bare Cu2O(111), ordered monolayer of the carboxylic acid C13H10O2 (R-COOH → RCOO* + H*, R = biphenyl-4-yl, H* on a surface anion), 3.23 molecules per nm², 1 per cell by r²SCAN+rVV10 on rev-vdW-DF2 geometries (remark: not checked against measurements; a non-stoichiometric surface may be more stable; protons moved, so the layer isn't quite the equation's product; includes a rearrangement of the surface) → SAM formation energy per molecule vs the unfunctionalized surface and gas-phase precursor (negative if exothermic) -2.30 eV
bare monoclinic HfO2(001), ordered monolayer of the thiol C10H5F17S (R-SH → RS* + H*, R = 1H,1H,2H,2H-perfluorodecyl, H* on a surface anion), 3.79 molecules per nm², 1 per cell by r²SCAN+rVV10 on rev-vdW-DF2 geometries (remark: not checked against measurements) → SAM formation energy per molecule vs the unfunctionalized surface and gas-phase precursor (negative if exothermic) -2.63 eV
(100) face of bare copper, ordered monolayer of the amine C4H11N (R-NH2 → RNH2*, R = butyl), 3.94 molecules/nm², 1 per cell by optB88-vdW on rev-vdW-DF2 geometries (remark: not checked against measurements) → SAM formation energy per molecule vs the unfunctionalized surface and gas-phase precursor (negative if exothermic) -1.11 eV
(110) face of bare molybdenum, ordered monolayer of the carboxylic acid C13H10O2 (R-COOH → RCOO* + ½ H2, R = biphenyl-4-yl), 4.77 molecules/nm², 2 per cell by BEEF-vdW on rev-vdW-DF2 geometries (remark: not checked against measurements) → SAM formation energy per molecule vs the unfunctionalized surface and gas-phase precursor (negative if exothermic) -2.28 eV, substrate workfunction (WF) before SAM deposition 4.79 eV
(0001) face of bare ruthenium, ordered monolayer of the carboxylic acid C13H26O2 (R-COOH → RCOO* + ½ H2, R = dodecyl), 5.29 molecules/nm², 1 per cell by optB88-vdW on rev-vdW-DF2 geometries (remark: not checked against measurements) → SAM formation energy per molecule vs the unfunctionalized surface and gas-phase precursor (negative if exothermic) -2.68 eV
(0001) face of bare cobalt, ordered monolayer of the phosphonic acid C11H25O4P (R-PO(OH)2 → RPO3H* + ½ H2, R = 11-hydroxyundecyl), 3.81 molecules/nm², 1 per cell by BEEF-vdW on rev-vdW-DF2 geometries (remark: not checked against measurements) → SAM formation energy per molecule vs the unfunctionalized surface and gas-phase precursor (negative if exothermic) -1.73 eV, substrate workfunction (WF) before SAM deposition 5.14 eV
pristine (0001) face of the α polymorph of Al$_{2}$O$_{3}$, ordered monolayer of the thiol C12H26S (R-SH → RS* + H*, R = dodecyl, H* on a surface anion), 2.56 molecules/nm², 1 per cell by BEEF-vdW on rev-vdW-DF2 geometries (remark: not checked against measurements) → SAM formation energy per molecule vs the unfunctionalized surface and gas-phase precursor (negative if exothermic) -2.01 eV
(110) face of bare tungsten, ordered monolayer of the sulfonic acid C8H18O3S (R-SO3H → RSO3* + ½ H2, R = octyl), 4.04 molecules/nm², 2 per cell by BEEF-vdW on rev-vdW-DF2 geometries (remark: not checked against measurements) → SAM formation energy per molecule vs the unfunctionalized surface and gas-phase precursor (negative if exothermic) -2.58 eV, substrate workfunction (WF) before SAM deposition 5.07 eV
unfunctionalized TiN(100), ordered monolayer of the phosphonic acid C8H19O3P (R-PO(OH)2 → RPO3H* + ½ H2, R = octyl), 3.74 molecules/nm², 1 per cell by r²SCAN+rVV10 on rev-vdW-DF2 geometries (remark: not checked against measurements) → SAM formation energy per molecule vs the unfunctionalized surface and gas-phase precursor (negative if exothermic) -3.99 eV, substrate workfunction (WF) before SAM deposition 2.80 eV
TiO$_{2}$ (anatase, (101) surface, no adsorbates), ordered monolayer of the thiol C10H5F17S (R-SH → RS* + H*, R = 1H,1H,2H,2H-perfluorodecyl, H* on a surface anion), 3.45 molecules/nm², 2 per cell by optB88-vdW on rev-vdW-DF2 geometries (remark: not checked against measurements; protons moved, so the layer isn't quite the equation's product) → SAM formation energy per molecule vs the unfunctionalized surface and gas-phase precursor (negative if exothermic) -1.96 eV
H/Si(100)-(2×1) (1 H on each dimer atom), ordered monolayer of the alkene C8H3F5 (Si-H* + R-CH=CH2 → Si-CH2CH2R*, R = pentafluorophenyl), 3.38 molecules/nm², 2 per cell by r²SCAN+rVV10 on rev-vdW-DF2 geometries (remark: not checked against measurements) → SAM formation energy per molecule vs the unfunctionalized surface and gas-phase precursor (negative if exothermic) -1.88 eV
α-quartz SiO2(0001) with 9.7 geminal silanols per nm², ordered monolayer of the aminosilane C16H34F3NSi (O-H* + R-SiMe2(NMe2) → O-SiMe2R* + HNMe2, R = 12,12,12-trifluorododecyl), 1.95 molecules per nm², 2 per cell by r²SCAN+rVV10 on rev-vdW-DF2 geometries (remark: not checked against measurements) → SAM formation energy per molecule vs the unfunctionalized surface and gas-phase precursor (negative if exothermic) -1.35 eV
(111) face of bare iridium, ordered monolayer of the thiol C8H18S (R-SH → RS* + ½ H2, R = octyl), 3.93 molecules/nm², 1 per cell by r²SCAN+rVV10 on rev-vdW-DF2 geometries (remark: not checked against measurements; a thicker slab probably binds a little more strongly) → SAM formation energy per molecule vs the unfunctionalized surface and gas-phase precursor (negative if exothermic) -2.55 eV
(111) face of bare silver, ordered monolayer of the thiol C12H10S (R-SH → RS* + ½ H2, R = biphenyl-4-yl), 3.47 molecules/nm², 1 per cell by r²SCAN+rVV10 on rev-vdW-DF2 geometries (remark: not checked against measurements; without the metal adatoms that real thiolates bind) → SAM formation energy per molecule vs the unfunctionalized surface and gas-phase precursor (negative if exothermic) -1.63 eV
(110) face of bare tantalum, ordered monolayer of the carboxylic acid C13H26O2 (R-COOH → RCOO* + ½ H2, R = dodecyl), 3.72 molecules/nm², 2 per cell by r²SCAN+rVV10 on rev-vdW-DF2 geometries (remark: not checked against measurements; a carboxylate has bent over, and binds through its carbon too) → SAM formation energy per molecule vs the unfunctionalized surface and gas-phase precursor (negative if exothermic) -4.61 eV
β-Si3N4(0001) with 6.0 OH and 6.0 NH per nm², ordered monolayer of the silanetriol C18H40O3Si (O-H* + R-Si(OH)3 → O-Si(OH)2R* + H2O, R = octadecyl), 4 molecules per nm², 2 per cell by r²SCAN+rVV10 on rev-vdW-DF2 geometries (remark: not checked against measurements; the silanes aren't cross-linked) → SAM formation energy per molecule vs the unfunctionalized surface and gas-phase precursor (negative if exothermic) -1.81 eV